Formula; Case; Method; Remark; Shortest Cl-Co distance [Å]; Shortest Cl-Si distance [Å]; Expansion normal to the boundary, relative to the clean one [Å]
substitutional Cl on Co sites at the Σ11 (113)[1-10] STGB in fluorite CoSi2; GB solute coverage = 2.13 atoms nm⁻²; DFT-r2SCAN; the solute changed the boundary's structure; 2.20; 2.28; 0.24